DFT results

When an O atom (bonded to 2 In and 1 Ga; 2.46 Å from the defect) at interstitial H (charge -1; as H on metal; nearest metals Ga at 1.8 Å, In at 1.9 Å, Ga at 2.2 Å, Ga at 3.2 Å and Ga at 3.3 Å) in amorphous phase of In-Ga-Zn-O with 1:4:1 cation stoichiometry is calculated with LAK on r2SCAN geometries (remark: such values missed their lab check; a learned potential made the glass; usually not the lowest form at this charge; includes a lasting rearrangement of the glass), the ¹⁷O C_Q is 5.25 MHz.
When an O atom (bonded to 4 Zn; 3.64 Å from the defect) at interstitial H (charge +1; as a hydroxyl; nearest metals Zn at 2.3 Å, Zn at 2.5 Å, Zn at 2.5 Å, Zn at 2.6 Å and Zn at 2.7 Å) in a-Ga-Zn-O (cation ratio Ga:Zn = 1:5) is calculated with LAK on r2SCAN geometries (remark: such values missed their lab check; a learned potential made the glass), the ¹⁷O C_Q is -1.42 MHz.
When an O atom (bonded to 3 In and 1 Zn at 2.01 to 2.23 Å) in a-In-Zn-O (cation ratio In:Zn = 1:2) (quenched structure 5, no defects) is calculated with r2SCAN (remark: such values missed their lab check; a learned potential made the glass), the ¹⁷O C_Q is 2.14 MHz and the quadrupolar asymmetry parameter η$_{Q}$ is 0.75.
When an O atom (neighbours Ga at 1.93 Å (which has 5 O), Ga at 1.95 Å (4 O), Zn at 2.01 Å (4 O), Zn at 2.22 Å (4 O); 2.64 Å from the defect) at an O vacancy (charge 0; the missing O was bonded to 1 Ga and 3 Zn; nearest metals Zn at 1.4 Å, Zn at 1.8 Å, Zn at 2.1 Å, Ga at 2.2 Å and Ga at 3.5 Å) in amorphous Ga-Zn oxide (Ga:Zn = 1:1) is calculated with r2SCAN (remark: such values missed their lab check; a learned potential made the glass), the ¹⁷O C_Q is -2.37 MHz and the quadrupolar asymmetry parameter η$_{Q}$ is 0.66.
We ran HSE06 on r2SCAN geometries on an O atom (bonded to 2 Ga and 2 Zn; 3.04 Å from the defect) at interstitial H (charge +1; as a hydroxyl; nearest metals Zn at 2.4 Å, Ga at 2.7 Å, Zn at 2.8 Å, Ga at 2.8 Å and Zn at 2.9 Å) in low-density amorphous InGaZnO$_{4}$ (5.53 g/cm³) (remark: such values missed their lab check; a learned potential made the glass) and found that its ¹⁷O C_Q is -4.26 MHz.
When an O atom (bonded to 3 In and 1 Ga; 2.98 Å from the defect) at interstitial H (charge -1; as a hydroxyl; nearest metals In at 2.5 Å, In at 2.5 Å, Zn at 2.5 Å, In at 2.8 Å and In at 3.0 Å) in amorphous In-Ga-Zn oxide (In:Ga:Zn = 4:1:1) is calculated with LAK on r2SCAN geometries (remark: such values missed their lab check; a learned potential made the glass; metals trap two of the electrons, and in HSE06 such forms are almost never as stable as charge +1; includes a lasting rearrangement of the glass), the ¹⁷O C_Q is -2.15 MHz.
When an O atom (neighbours Ga at 1.84 Å (which has 4 O), Zn at 2.01 Å (3 O), Zn at 2.07 Å (4 O), In at 2.23 Å (6 O); 2.29 Å from the defect) at an O vacancy (charge +2; the missing O was bonded to 1 Ga and 2 Zn; nearest metals Zn at 2.0 Å, Ga at 2.4 Å, Zn at 2.7 Å, Zn at 2.8 Å and Ga at 3.3 Å) in amorphous phase of In-Ga-Zn-O with 2:1:3 cation stoichiometry is calculated with r2SCAN (remark: such values missed their lab check; a learned potential made the glass; includes a lasting rearrangement of the glass), the ¹⁷O C_Q is -2.61 MHz and the quadrupolar asymmetry parameter η$_{Q}$ is 0.31.
We ran HSE06 on r2SCAN geometries on an O atom (bonded to 2 Ga and 2 Zn; 3.63 Å from the defect) at an O vacancy holding one H (charge -1; as H on metal; the missing O was bonded to 1 Ga and 2 Zn; nearest metals Zn at 1.5 Å, Ga at 1.6 Å, Zn at 1.9 Å, Ga at 3.2 Å and Zn at 3.2 Å) in a-Ga-Zn-O (cation ratio Ga:Zn = 1:2) (remark: such values missed their lab check; a learned potential made the glass; metals trap two of the electrons, and in HSE06 such forms are almost never as stable as charge +1; the sign means little, as η is near 1) and found that its ¹⁷O C_Q is -1.92 MHz.
When an O atom (bonded to 3 Ga; 3.06 Å from the defect) at interstitial H (charge +1; as a hydroxyl; nearest metals Ga at 2.3 Å, Ga at 2.5 Å, In at 2.8 Å, Ga at 2.8 Å and In at 3.3 Å) in a-In-Ga-O (cation ratio In:Ga = 1:5) is calculated with r2SCAN (remark: such values missed their lab check; a learned potential made the glass; includes a lasting rearrangement of the glass), the ¹⁷O C_Q is 4.84 MHz and the quadrupolar asymmetry parameter η$_{Q}$ is 0.70.
When an O atom (bonded to 1 In, 1 Ga and 1 Zn; 3.76 Å from the defect) at an O vacancy holding one H (charge -1; as H on metal; the missing O was bonded to 3 In and 1 Zn; nearest metals In at 1.8 Å, In at 2.1 Å, Zn at 2.2 Å, In at 2.3 Å and Ga at 3.2 Å) in amorphous phase of In-Ga-Zn-O with 2:1:1 cation stoichiometry is calculated with LAK on r2SCAN geometries (remark: such values missed their lab check; a learned potential made the glass; it may ionize in a larger cell; metals trap two of the electrons, and in HSE06 such forms are almost never as stable as charge +1; the sign means little, as η is near 1), the ¹⁷O C_Q is 4.49 MHz.
We ran r2SCAN on an O atom (bonded to 2 In and 1 Ga; 1.82 Å from the defect) at interstitial H (charge +1; as a hydroxyl; nearest metals Zn at 2.4 Å, Zn at 2.4 Å, In at 2.7 Å, In at 2.9 Å and Ga at 3.0 Å) in amorphous phase of In-Ga-Zn-O with 3:1:1 cation stoichiometry (remark: such values missed their lab check; a learned potential made the glass) and found that its ¹⁷O C_Q is 3.70 MHz and its quadrupolar asymmetry parameter η$_{Q}$ is 0.77.
We ran HSE06 on r2SCAN geometries on an O atom (bonded to 2 Ga and 1 Zn; 2.90 Å from the defect) at interstitial H (charge -1; as H on metal; nearest metals Ga at 1.5 Å, Zn at 2.2 Å, Ga at 2.7 Å, Ga at 3.2 Å and Zn at 3.7 Å) in a-Ga-Zn-O (cation ratio Ga:Zn = 2:1) (remark: such values missed their lab check; a learned potential made the glass; usually not the lowest form at this charge) and found that its ¹⁷O C_Q is 4.85 MHz.
When an O atom (bonded to 2 Ga and 1 Zn; to 2 Ga and 2 Zn without the defect; 3.34 Å from the defect) at an O vacancy with one H 2.2 Å away (charge -1; as H on metal; the missing O was bonded to 1 In and 3 Zn; the metals nearest to the vacant site are Zn at 1.5 Å, In at 1.9 Å, Zn at 2.4 Å, Zn at 2.5 Å and Zn at 3.7 Å) in amorphous phase of In-Ga-Zn-O with 2:1:2 cation stoichiometry is calculated with LAK on r2SCAN geometries (remark: such values missed their lab check; a learned potential made the glass; metals trap two of the electrons, and in HSE06 such forms are almost never as stable as charge +1; the sign means little, as η is near 1), the ¹⁷O C_Q is -3.57 MHz.
When an O atom (bonded to 1 In and 2 Ga; 3.48 Å from the defect) at interstitial H (charge -1; as a hydroxyl; nearest metals Ga at 2.5 Å, Ga at 2.5 Å, Ga at 2.8 Å, In at 2.8 Å and In at 3.0 Å) in amorphous In-Ga-Zn oxide (In:Ga:Zn = 1:2:1) is calculated with HSE06 on r2SCAN geometries (remark: such values missed their lab check; a learned potential made the glass; it may ionize in a larger cell; metals trap two of the electrons, and in HSE06 such forms are almost never as stable as charge +1; includes a lasting rearrangement of the glass), the ¹⁷O C_Q is 6.19 MHz.
When an O atom (bonded to 3 In at 2.07 to 2.20 Å) in amorphous In-Zn oxide (In:Zn = 5:1) (defect-free, quenched sample 7) is calculated with HSE06 on r2SCAN geometries (remark: such values missed their lab check; a learned potential made the glass; the sign means little, as η is near 1), the ¹⁷O C_Q is 3.43 MHz.
We ran LAK on r2SCAN geometries on an O atom (bonded to 3 Ga; 2.31 Å from the defect) at an O vacancy holding two H (charge 0; as two H on metals; the missing O was bonded to 3 Ga; nearest metals Ga at 1.9 Å, Ga at 2.1 Å, Ga at 2.6 Å, Ga at 3.0 Å and Ga at 3.4 Å) in a-Ga-Zn-O (cation ratio Ga:Zn = 5:1) (remark: such values missed their lab check; a learned potential made the glass) and found that its ¹⁷O C_Q is 4.68 MHz.